Calculated properties

PBEsol run on YbBiO4 in I41/amd, tetragonal finished: volume per atom = 14.8 Å³ per atom
rev-vdW-DF2 run on Ta3W in Immm, orthorhombic, +1.8% shear strain between [100] and [010] finished: near-Fermi-level density of states (DOS, window half-width ≈ 0.2 eV) = 0.947 states/eV per atom, average Fermi velocity = 5.009 10⁵ m/s, strain energy Es = 1.133 meV atom⁻¹, σ_shear = 1.167 GPa
r2SCAN+rVV10 run on PoSe2 in R-3m, rhombohedral finished: K0 = 29 GPa
PBEsol+U run on AgMnInTe3 in Cm, spins 120° spiral finished: maximum spin magnetic moment on a single atom = 4.481 μ_B, relative total energy (ferromagnetic start = 0) = -8.545 meV per Mn atom
HSE06 run on Cu6InSn in P-6m2 finished: K0 = 108 GPa
LAK run on 3R-MoSe2 in R3m, rhombohedral, -2% uniaxial strain along [0001] finished: hole effective mass mh* harmonically averaged over directions = 0.870 m_e; vs experiment: MoSe2 (phase not stated): hole mass 0.75 m_e (monolayer, spin-resolved, heavier of two spin-split valence bands)
r²SCAN run on FeCd2Al3Ga3 in P-62m, hexagonal (remark: doubtful) finished: volume per atom = 17.5 Å³ per atom
r²SCAN run on Co4Cu5Ni in P2/m, monoclinic finished: a = 4.486 Å, length of lattice vector b = 2.442 Å, c lattice constant = 10.46 Å, calculated density = 9.066 g/cm^3, average nearest-neighbor distance ⟨dNN⟩ = 2.432 Å, lattice angle β of the conventional cell = 101.9 deg
LDA run on In2BiAs in P-4m2, tetragonal, on the lattice of In2BiSb finished: elastic stiffness c44 = 22.30 GPa, νH = 0.241, polycrystalline longitudinal elastic wave velocity vl = 2.999 km/s, polycrystalline transverse sound velocity = 1.752 km/s, θD from elastic constants = 175.9 K
r²SCAN run on CsNaZn3O4 in Cm, monoclinic finished: E_form = -1.57 eV/atom
MACE-MPA-0 (machine-learned potential) run on KNp2Te6 in Immm, +2% biaxial strain in the (001) plane finished: strain energy Es = 5.126 meV atom⁻¹, half-trace of the in-plane stress tensor (compression negative) = 1.136 GPa
PBEsol run on ordered ZrS1.5Se0.5, free-standing 2D crystal finished: CBM depth below vacuum = 5.35 eV